Calculated properties

GGA-PBE gives a neutral Na vacancy in alpha-NaFeO2-type NaInO2 in R-3m (under +2.4% of biaxial strain in the (0001) plane (on the ordered crystal's own axes), 28-atom cell) an average nearest-neighbor outward relaxation at the defect site of 0.087 Å and a largest displacement of a host atom of 0.089 Å.